Calculated properties

When Si(nPr)Cl3 adsorbed on bare TiN(100) (molecularly adsorbed at 0.86 per nm²) is calculated with r2SCAN+rVV10 (remark: at best metastable, as a reacted form is lower in r2SCAN+rVV10; a bond of the surface opens), the shortest bond from adsorbate Cl to surface Ti is 2.50 Å, the shortest bond from adsorbate Si to surface N is 1.73 Å, the largest change in Si-Cl bond length on adsorption is 0.347 Å and the largest change in Si-C bond length on adsorption is 0.042 Å.